At the DFT (PBEsol) level, Mn$_6$FeGaC$_2$ (space group Fm-3m, #225) shows a magnetic moment per atom of 1.47 μ_B/atom.
At the r2SCAN meta-GGA level, CrGa (space group Fd-3m, #227) (at the lattice parameters of CrAl) shows a magnetic moment per atom of 0.00 μ_B/atom.
At the r2SCAN meta-GGA level, RuBi$_6$O$_{12}$ (space group R-3, #148) shows a magnetic moment per atom of 0.11 μ_B/atom.
At the HSE06 hybrid DFT level, FeCo$_3$Ni (space group Pmm2, #25) (at the lattice parameters of IrCo$_3$Ni) (remark: doubtful: the cells may be in different spin or electronic states, so their differences needn't come from the stated change) shows a magnetic moment per atom of 0.67 μ_B/atom.
According to DFT (PBEsol), MnFe4Pd2Ni (space group P4/mmm) has a magnetic moment per atom of 1.92 μ_B/atom.
According to DFT-LDA, Ca2RhZnO6 (space group C2/m) (at 10 GPa) has a magnetic moment per atom of 0.15 μ_B/atom.
At the LDA (VWN) level, Eu$_3$ScPt$_4$ (space group P4/mmm, #123) shows a magnetic moment per atom of 2.55 μ_B/atom.
At the r²SCAN0 level, ScNiO$_3$ (space group Pnma, #62) (FM spin arrangement) shows a magnetic moment per atom of 0.20 μ_B/atom.
According to HSE06 hybrid DFT, VPd$_3$ (space group P6$_3$/mmc, #194) has a magnetic moment per atom of 0.52 μ_B/atom.
At the DFT (PBEsol) level, MgCuZn$_2$O$_4$ (space group I-42m, #121) (pressurized to 2 GPa) shows a magnetic moment per atom of 0.12 μ_B/atom.
At the DFT-LDA level, PuGa$_2$ (space group P6/mmm, #191) (biaxially strained by +2.25% in the (11-20) plane, cell otherwise fixed) shows a magnetic moment per atom of 1.81 μ_B/atom.
According to DFT (PBEsol), Mn$_5$Ga$_2$Al (space group I4/mmm, #139) (remark: not the ground state) has a magnetic moment per atom of 1.19 μ_B/atom.